| Crystal | Space group | Theory | Theoretical smallest direct gap [eV] |
|---|---|---|---|
| Cs4WO5 | I4 | HSE06 hybrid DFT | 4.216 |